Calculations on BeZn₃Cd₂S₄Se₂ (P1) with DFT-r2SCAN yield a volume of 21 Å³/atom.
Calculations on RbO₂Cl (Cmcm) with AK13 yield a theoretical smallest direct gap of 3.867 eV.
Calculations on CsTlIn2I4 (P2/m) (+0.5% uniaxial strain along [010]) with DFT-r2SCAN yield a theoretical smallest direct gap of 2.430 eV.
With HSE06+D3(BJ), we obtain for WHfS₄ (P-6m2) a density of states within about 0.2 eV of the Fermi level of 0.152 states/eV per atom.